Computed values

SrYCuS3 [Cmcm]
functional: PET-OMAD-S (machine-learned potential)
remark: without LO-TO splitting
highest-frequency Γ mode without LO–TO splitting: 304 cm^-1

RbAgAlF6 [C2]
functional: PBEsol+D3(BJ)
remark: doubtful: it includes the strain energy of another functional's geometry
ΔE_f: -2.52 eV/atom

MgIn3 [I4/mmm], on the lattice of TiIn3
functional: AM05
remark: without LO-TO splitting
highest-frequency Γ mode without LO–TO splitting: 239 cm^-1

Ca2PtH4 [I4/mmm]
functional: GGA-PBEsol
C33: 121.6 GPa
C44: 36.15 GPa
isotropic Poisson ratio (VRH): 0.233
polycrystalline P-wave velocity: 4.410 km s⁻¹
polycrystalline transverse sound velocity: 2.601 km s⁻¹
Debye temperature from elastic constants: 378.0 K